hydroxylated monoclinic HfO2(-111), with 2.3 terminal OH and 2.3 bridging OH per nm², O atom (bonded to C, and to Hf of the surface) of intact adsorbed HCHO, coverage 0.76 per nm² by HSE06 ΔSCF on r²SCAN+rVV10 geometries (remark: its lab check passed, but had no case like this; a bond of the surface opens) -> O 1s binding energy (referenced to the vacuum level of the adsorbate-free surface, calibrated to one measured line) 535.78 eV, binding energy offset of the oxygen 1s photoemission peak from the substrate's own peak 0.58 eV
oxygen-vacancy–nitrogen complex near the interface of an amorphous SiO2 film on amorphous InGaZnO4, 3.3 Å into the a-InGaZnO4 from interface 1 by hybrid DFT (HSE06) (remark: one site in one model; the passivant doesn't stay bonded at the defect) -> net spin moment of the cell at charge +5 0.00 μ_B, nearest-neighbor distance of the N atom, to O, charge state +5 1.218 angstrom, net atomic charge on the N atom from IAO population analysis, charge state +5 0.34 e
3C-SiC crystal (F-43m) with 1.5×10²¹ vanadium atoms per cubic centimeter incorporated on 3.12% of its silicon sites, ordered neutral dopants, r2SCAN lattice parameters of the pristine host, site symmetry -42m, spin-orbit coupling neglected by LAK on r²SCAN geometries (remark: not checked against measurements; another form is close in energy, and other methods may prefer it) -> impurity scattering potential for electrons (rms matrix element times cell volume) at q = 1.44 Å⁻¹ and 0.00 eV from the conduction band edge 4 eV Å³
bare Ru(0001), ordered monolayer of the phosphonic acid C18H39O3P (R-PO(OH)2 → RPO3* + H2, R = octadecyl), 4.54 molecules per nm², 2 per cell by optB88-vdW on rev-vdW-DF2 geometries (remark: this kind of calculation missed its lab check; such changes were mostly too negative; noisy by about 0.05 eV) -> WF shift vs. uncoated substrate -1.15 eV
a shorted capacitor of polar (Pca21) HfO2 (111) between Ru(0001) electrodes, 6 cation planes thick, hcp Ru strained to fit the film, abrupt single-domain model, polarization counted from cubic fluorite, with 1/2 H added for each outermost cation at its top interface by PBEsol on r²SCAN+rVV10 geometries (remark: not checked against measurements) -> difference in average electron barrier height of the two interfaces (polarization up minus down) -0.10 eV, energy difference between polarization states (up minus down) -0.16 J/m²
α-quartz SiO2 (space group P3221), Sn on Si's site next to interstitial Cu, charge 0, spin 1/2, about C1 symmetry, nucleus: O with 1 Si at 1.60 Å and 1 Sn at 1.96 Å, 1.96 Å from the atom with the most spin by hybrid DFT (HSE06) (remark: this charge is never the stable one) -> smallest-magnitude principal value of the ¹⁷O hyperfine tensor -56.2 MHz, intermediate-magnitude principal value of the ¹⁷O hyperfine tensor -56.5 MHz, oxygen-17 hyperfine interaction tensor eigenvalue farthest from zero -108 MHz, core-polarization contribution to the ¹⁷O isotropic hyperfine coupling constant 13.2 MHz
HfSiO4 (space group I41/amd), vanadium (V, which isn't a vacancy) on Hf's site, net spin 0 μB at charge +1 and 1 μB at charge 0 by DFT (r2SCAN) -> generalised configuration coordinate offset ΔQ between the +1 and 0 charge states 1.60 amu^½ Å, peak atomic displacement for the +1/0 charge-state pair 0.09 angstrom
non-crystalline In-Ga oxide of metal composition In:Ga = 3:1, In atom (bonded to 5 O; to 6 O without the defect; 2.47 Å from the defect) at an O vacancy holding two H (charge +2; as one H on metal and a hydroxyl; the missing O was bonded to 4 In; nearest metals In at 2.2 Å, In at 2.2 Å, In at 2.2 Å, In at 2.7 Å and In at 3.8 Å) by DFT (r2SCAN) (remark: such values missed their lab check, which had only other elements; a learned potential made the glass) -> quadrupole coupling constant C_Q of ¹¹⁵In -214 MHz, ηQ 0.71
pristine (10-10) surface of wurtzite ZnO, ordered monolayer of the alcohol C8H18O (R-OH → RO* + H*, R = octyl, H* on a surface anion), 3-molecule cell, 4.47 molecules/nm² by rev-vdW-DF2 (remark: this kind of calculation missed its lab check; protons moved, so the layer isn't quite the equation's product) -> molecular layer thickness, taken as the vertical distance from the uncoated surface's top atom to the layer's top atom, H not counted 9.1 angstrom
wurtzite aluminum nitride (space group P6_3mc, #186), pair made of C at the N position and Zn at the Al position (CN–ZnAl), charge -1, spin 1/2, about C3v symmetry, nucleus: Zn with 3 N at 2.00 Å and 1 C at 2.12 Å, part of the defect, 2.12 Å from the atom with the most spin by r²SCAN on HSE06 geometries -> ⁶⁷Zn quadrupolar coupling constant CQ 30.6 MHz, net unpaired spin inside the atomic Voronoi polyhedron 0.110 electrons
reaction Co(iPr-dad)2* → Co(iPr-dad)* + iPr-dad* on Co/Si-terminated CoSi(100) precovered with 3.8 I per nm², 1.56 nm² cell, iPr-dad: 1,4-diisopropyl-1,4-diazabutadiene by rev-vdW-DF2 (remark: this method missed its lab check on clean surfaces' barriers; the barrier may be too high, as the path starts above the reactants' lowest state; the search may have missed a lower arrangement of the layer; a lower path may have been missed; DFT didn't follow the whole path) -> Ea from the adsorbed reactant 1.47 eV
amorphous InGaZnO4 (cooled at 3 K/ps), O atom (bonded to 1 In, 1 Ga and 2 Zn; 3.24 Å from the defect) at an O vacancy (charge +2; the missing O was bonded to 2 In and 1 Ga; nearest metals Ga at 2.3 Å, In at 2.5 Å, Zn at 2.6 Å, In at 2.9 Å and Zn at 3.2 Å) by DFT (r2SCAN) (remark: not checked against measurements; a learned potential made the glass; includes a lasting rearrangement of the glass; without the cell's charged background, about 0.2 eV higher per unit of positive charge; with the core hole its sign may differ) -> ΔEB(O 1s, initial state) with respect to the pristine-film O average 0.41 eV, O 1s binding energy shift in the initial-state approximation, relative to the same atom without the defect 0.55 eV
trinickel silicide (Ni3Si) (space group Pm-3m, #221), Ru interstitial defect (Ru_i) by PBEsol on r²SCAN geometries (remark: not checked against measurements; it pushes an atom of Ni off its site) -> E_sol(Ru) vs. bulk Ru 4.47 eV
amorphous In-Ga-Zn oxide (In:Ga:Zn = 2:3:1), O atom (bonded to 3 Ga at 1.86 to 2.09 Å), defect-free, quenched sample 7 by HSE06 on r²SCAN geometries (remark: such values missed their lab check; a learned potential made the glass) -> NQCC C_Q for ¹⁷O 4.37 MHz
the reaction C2* → 2 C* on Al/Co-terminated CoAl(110) by harmonic transition-state theory on r²SCAN+rVV10//rev-vdW-DF2 (remark: the same calculation in rev-vdW-DF2 missed its lab check on barriers; the saddle has no imaginary mode on a rigid slab; the surface itself rearranges; the slab's lower magnetic state isn't used) -> log10 of the backward rate constant in site⁻¹ s⁻¹ at 300 °C and unit coverages -3.5
non-crystalline Ga-Zn oxide of metal composition Ga:Zn = 1:5, O atom (neighbours Zn at 1.94 Å (which has 4 O), Zn at 1.97 Å (5 O), Zn at 1.99 Å (4 O), Zn at 2.06 Å (4 O)), quenched structure 6, no defects, broadening of 1 eV, energy axis shifted so the ZnO peak matches experiment by LAK with a full core hole on r²SCAN geometries (remark: such values missed their lab check; a learned potential made the glass) -> O K-edge absorption onset at a cross section of 0.25 Mb 532.27 eV, O K-edge XAS centroid (528–548 eV) 538.36 eV, O K-edge XAS peak position (1st of 4 peaks) 534.9 eV, photon energy of O K-edge absorption peak 2 of 4 538.2 eV, O K-edge XAS peak energy E_peak (3rd of 4) 540.6 eV, X-ray absorption peak energy Ep (O K edge, 4th of 4 peaks) 546.2 eV